Co-Ni compound CoNi3 [No. 123], (110) facet, d_slab = 6.9 Å by r²SCAN => average DOS within approximately ±0.2 eV of the Fermi level 1.166 states/eV per atom, spin polarization ratio near the Fermi energy -76.08 %, maximum spin magnetic moment on a single atom 2.083 μB
SrCuAs (strontium copper arsenide), slab model of the (11-20) surface, roughly 8 angstroms thick, using the ordered phase's crystallographic axes, outermost arsenic atoms replaced by bismuth by BLYP (remark: doubtful) => E_vac − EF 2.70 eV
FeNiSe4 (iron nickel selenide) [No. 14], (001) facet, d_slab = 11.5 Å by r²SCAN (remark: doubtful) => net magnetic moment μ 0.17 μB per atom
Ni-Ag-Sn compound Ni2AgSn, slab model of the (100) surface, ~9 Å thick ({0001} of the parent hexagonal lattice), outermost Sn replaced by Bi by r²SCAN => average DOS within approximately ±0.2 eV of the Fermi level 0.612 states/eV per atom
OsBiSe (osmium bismuth selenide) [No. 14], (010) facet, d_slab = 9.6 Å by r²SCAN => surface energy σ 0.98 J/m²
Ti-In compound Ti5In6 [No. 12], titanium-site vanadium (site 2 of 3), 1 of 15 replaced by r²SCAN => average DOS within approximately ±0.4 eV of the Fermi level 0.660 states/eV per atom, spin polarization ratio near the Fermi energy 6.40 %, maximum spin magnetic moment on a single atom 2.515 μB
La6PtSe3S2 [P-1], neutral C interstitial, 36-atom cell, from the pure elements by MS-PBEl (remark: doubtful: it includes the strain energy of another functional's geometry) => energy of formation 1.97 eV
Zr3N2 (zirconium nitride) [No. 160] by MVS => theoretical bandgap energy 0.00 eV
Ti3Se5 (titanium selenide) [No. 2], neutral vacant selenium site (site 4 of 5), 32-site supercell, μ_Ti at the Ti-rich limit by GGA-PBEsol => energy of formation 1.43 eV
Ru-Rh-Al compound Ru3RhAl4 [No. 123], (110) facet, d_slab = 10.5 Å by r²SCAN+SOC (remark: doubtful: it includes the strain energy of another functional's geometry) => surface energy σ 2.44 J/m²
Zr2S3 [C2/m] by r²SCAN => formation energy per atom -1.90 eV/atom
AcPtI (actinium platinum iodide), two-dimensional crystal by HISS => theoretical largest eigenvalue gap in the neighborhood of the Fermi level 0.967 eV, theoretical energy gap between occupied and unoccupied states 0.967 eV